Calculated properties

formula  space group  case  method  result
LiBeP  P4/nmm  -  DFT (r2SCAN)  hydrostatic pressure coefficient of the energy gap -10.0 meV/GPa; calculated V(dE_g/dV) 0.64 eV; calculated direct-gap volume deformation potential a$_{V}$ -0.44 eV; K 63.7 GPa
BaNbF7  P21/m  -  hybrid DFT (HSE06)  calculated bandgap energy 6.96 eV
Ti$_{3}$VN$_{4}$  Cmmm  -  DFT (r2SCAN)  largest magnetic moment from the spin density integrated over an atomic sphere 1.44 μ_B
LaAu$_{3}$In$_{7}$  R$\bar{3}$c  -  DFT (r2SCAN)  La 5d PDOS at E$_{F}$ (states/eV/La atom) 0.43; La 4f PDOS at E$_{F}$ (states/eV/La atom) 0.081; Au 5d PDOS at E$_{F}$ (states/eV/Au atom) 0.048; In 5s PDOS at E$_{F}$ (states/eV/In atom) 0.055; In 5p PDOS at E$_{F}$ (states/eV/In atom) 0.20
HgInF  P4/nmm  -  DFT (r2SCAN)  plasma energy 3.15 eV; root-mean-square Fermi velocity 9.34 ×10⁵ m/s; product of electrical resistivity ρ and carrier mean free path λ 48.3 ×10⁻¹⁶ Ω m²; minimum plasma frequency 1.64 eV; maximum plasma frequency 3.68 eV; ρλ product along the best axis 37.0 ×10⁻¹⁶ Ω m²
Y$_{5}$Mg$_{4}$Zn  P4/mmm  -  DFT (r2SCAN)  average volume of yttrium atoms by Bader partitioning 22.5 Å³; average volume of magnesium atoms by Bader partitioning 30.5 Å³; average volume of zinc atoms by Bader partitioning 32.0 Å³
Ca$_{4}$PtBi  C2/c  -  DFT (r2SCAN)  principal EFG component V$_{zz}$ at the Bi site 18.9 ×10²¹ V/m²; η$_{Q}$(Bi) 0.07; absolute value of eQV_zz/h at the bismuth nucleus 193 MHz; maximum bismuth nuclear quadrupole resonance (NQR) frequency 32.2 MHz
Mg$_{2}$AlSi  P2$_{1}$/m  -  DFT (r2SCAN)  shear modulus of elasticity 33.0 GPa; Young's modulus 82.7 GPa; Poisson's coefficient ν 0.25; D$_{calc}$ 2.27 g/cm^3; K 51.9 GPa; universal anisotropy index A^U 1.3
PaHTe$_{2}$  R3m  -  r²SCAN+rVV10 shifted to the HSE06 gap  ordinary refractive index at 589 nm 5.81; refractive index for 589 nm light polarised parallel to the c-axis 4.43
Ba$_{3}$Sn$_{2}$Sb$_{4}$  C2/c  -  r²SCAN+rVV10 shifted to the HSE06 gap  calculated offset of the absorption onset above the band gap 0.45 eV; direct absorption edge (α = 10 μm⁻¹) 1.40 eV; direct-transition absorption coefficient α(589 nm) 30 per μm; photovoltaic efficiency limit of a 0.5 μm film from direct optical transitions 15.2 %
OsF$_{5}$  P2$_{1}$/c  189Os Mössbauer spectroscopy  r²SCAN+rVV10  mean IS (rel. to Ir-189 source) 0.34 mm/s
C12H10CuN2O6  Cc  -  r²SCAN+rVV10  stiffness matrix element C$_{44}$ 7.6 GPa; stiffness matrix element C$_{55}$ 9.9 GPa; stiffness matrix element C$_{66}$ 10.7 GPa; stiffness matrix element C$_{15}$ -2.4 GPa; stiffness matrix element C$_{25}$ 0.7 GPa; stiffness matrix element C$_{35}$ -15.2 GPa